| Crystal | Case | Method | Remark | Activation barrier from the adsorbed state [eV] | Transition-state energy relative to the separated reactants [eV] |
|---|---|---|---|---|---|
| a-Si₂N₂O with NH₂, OH and NH surface densities of 1.7, 3.4 and 3.4 nm⁻² | reaction N-H* + Ge2H6 → N-GeH3* + GeH4, 1.18 nm² periodic slab model | HSE06-D3(BJ)//r²SCAN+rVV10 | r2SCAN+rVV10 missed its lab check on barriers; a higher saddle may lie on the way; an approximate top, which may be no true saddle; its edge-sharing tetrahedra may be unusually reactive; one patch of a glass that a learned potential made; the slab has a lower form | 1.77 | 1.17 |